Simulation summary

amorphous La0.6Hf0.4O1.7/4H-SiC insulator-semiconductor interface by r2SCAN with hybrid band edges (remark: a learned potential made the glass; this method failed a lab check: barrier for electrons) => electron barrier 0.46 eV